DFT results

a-SiO2 with an OH site density of 4.1 sites/nm², reaction Mo(cht)(CO)3 → Mo(cht)(CO)2* + CO (Mo(cht)(CO)3 = tricarbonyl(cycloheptatriene)molybdenum) at a full inhibitor layer of bis(dimethylamino)dimethylsilane (bound by SiMe2(NMe2)2 + H* → SiC4H12N* + C2H7N; 2.1 per nm²), less one molecule per cell,, 1.45 nm² cell, gas at 10 Pa | transition-state theory on rev-vdW-DF2//r²SCAN+rVV10 (remark: not checked against measurements; a lower path may exist; an unconfirmed saddle; one patch of a glass that a learned potential made; the reference layer relaxed to a lower form; the separated products may be too high; the slab has a lower form; with estimated vibrations) | log10(r_net / s⁻¹) per site at 150 °C, competing reactions neglected -16.9 | log10(r_net / s⁻¹) per site at 250 °C, competing reactions neglected -13.6 | log10(r_net / s⁻¹) per site at 350 °C, competing reactions neglected -11.4
amorphous Si3N4 with 4.3 NH2 and 4.3 NH per nm², reaction Mo(CO)6 → Mo(CO)5* + CO at a full inhibitor layer of pivalic acid (bound by tBuCOOH + NH2* → C5H9O2* + NH3; 3.4 per nm²), 1.16 nm² cell, gas at 10 Pa | transition-state theory on ωB97M-V//r²SCAN+rVV10 (remark: not checked against measurements; from a constrained structure, not a true saddle; its edge-sharing tetrahedra may be unusually reactive; one patch of a glass that a learned potential made; the final products' energy is unknown; the slab has a lower form; with estimated vibrations) | log10(r_net / s⁻¹) per site at 150 °C, competing reactions neglected -67.8 | log10(r_net / s⁻¹) per site at 250 °C, competing reactions neglected -54.9 | log10(r_net / s⁻¹) per site at 350 °C, competing reactions neglected -46.1
W(110) (clean surface), reaction [C2H3O2]* + Hf(NMe2)4 → NMe2* + [C2H3O2]Hf(NMe2)3* (Hf(NMe2)4 = tetrakis(dimethylamido)hafnium) at a full inhibitor layer of acetic acid (bound by AcOH → C2H3O2* + ½ H2; 7.4 per nm²), less one molecule per cell,, 1.48 nm² cell, gas at 10 Pa | transition-state theory on r²SCAN+rVV10 (remark: not checked against measurements; from a constrained structure, not a true saddle; the final products' energy is unknown; with estimated vibrations) | log10(r_net / s⁻¹) per site at 150 °C, competing reactions neglected -59.2 | log10(r_net / s⁻¹) per site at 250 °C, competing reactions neglected -49.2 | log10(r_net / s⁻¹) per site at 350 °C, competing reactions neglected -42.3
amorphous Al2O3 with 7.2 OH per nm², reaction [C6H6N]* + AlMe2(OiPr) → Me* + [C6H6N]AlMe(OiPr) (AlMe2(OiPr) = isopropoxodimethylaluminium) at a full inhibitor layer of aniline (bound by aniline + OH* → C6H6N* + H2O; 4.5 per nm²), 1.11 nm² cell, gas at 10 Pa | transition-state theory on ωB97M-V//r²SCAN+rVV10 (remark: not checked against measurements; a higher saddle may lie on the way; an unconfirmed saddle; one patch of a glass that a learned potential made; the slab has a lower form; with estimated vibrations) | log10(r_net / s⁻¹) per site at 150 °C, competing reactions neglected -29.8 | log10(r_net / s⁻¹) per site at 250 °C, competing reactions neglected -25.1 | log10(r_net / s⁻¹) per site at 350 °C, competing reactions neglected -21.9
a-HfO2 with an OH site density of 6.7 sites/nm², reaction O-H* + HfCp2Me2 → O-Hf(C5H5)2Me* + CH4 (HfCp2Me2 = bis(cyclopentadienyl)dimethylhafnium), 1.19 nm² cell, gas at 10 Pa | transition-state theory on HSE06-D3(BJ)//r²SCAN+rVV10 (remark: r2SCAN+rVV10 missed its lab check on sticking probabilities; one patch of a glass that a learned potential made) | log10(r_net / s⁻¹) per site at 150 °C, competing reactions neglected -0.2 | log10(r_net / s⁻¹) per site at 250 °C, competing reactions neglected 1.6 | log10(r_net / s⁻¹) per site at 350 °C, competing reactions neglected 1.1 | log10(r_net / s⁻¹) per site at 450 °C, competing reactions neglected 0.6
Ru(0001) (clean surface), reaction Ru(EtCp)2 → C14H17Ru* + H* (by C-H scission; Ru(EtCp)2 = bis(ethylcyclopentadienyl)ruthenium) at a full inhibitor layer of N,N-dimethylaniline (bound by PhNMe2 → C8H10N* + ½ H2; 1.9 per nm²), less one molecule per cell,, 1.57 nm² cell, gas at 10 Pa | transition-state theory on r²SCAN+rVV10 (remark: not checked against measurements; assumes that the H is carried off; from a constrained structure, not a true saddle; with estimated vibrations) | log10(r_net / s⁻¹) per site at 150 °C, competing reactions neglected 4.2 | log10(r_net / s⁻¹) per site at 250 °C, competing reactions neglected 4.1 | log10(r_net / s⁻¹) per site at 350 °C, competing reactions neglected 4.1
clean TiN(100) surface, reaction [C2H3O2]* + Ru(EtCp)(dmpd) → dmpd* + [C2H3O2]Ru(EtCp)* (Ru(EtCp)(dmpd) = (2,4-dimethylpentadienyl)(ethylcyclopentadienyl)ruthenium) at a full inhibitor layer of acetic acid (bound by AcOH → C2H3O2* + ½ H2; 5.6 per nm²), 1.78 nm² cell, gas at 10 Pa | transition-state theory on r²SCAN+rVV10 (remark: not checked against measurements; from a constrained structure, not a true saddle; its electronic state is in doubt; the final products' energy is unknown; with estimated vibrations) | log10(r_net / s⁻¹) per site at 150 °C, competing reactions neglected -61.7 | log10(r_net / s⁻¹) per site at 250 °C, competing reactions neglected -50.2 | log10(r_net / s⁻¹) per site at 350 °C, competing reactions neglected -42.4
bare Cu(111), reaction Hf(OtBu)4 → Hf(OtBu)3* + OtBu* (Hf(OtBu)4 = tetrakis(tert-butoxo)hafnium) at a full inhibitor layer of acetylacetone (enol) (bound by Hacac → C5H7O2* + ½ H2; 2.7 per nm²), 1.48 nm² cell, gas at 10 Pa | transition-state theory on optB88-vdW//r²SCAN+rVV10 (remark: not checked against measurements; an unconfirmed saddle; the inhibitors move aside, over an unknown barrier; the product can fall back, so it assumes a further step that takes 1 s; with estimated vibrations) | log10(r_net / s⁻¹) per site at 150 °C, competing reactions neglected -13.2 | log10(r_net / s⁻¹) per site at 250 °C, competing reactions neglected -11.9 | log10(r_net / s⁻¹) per site at 350 °C, competing reactions neglected -12.3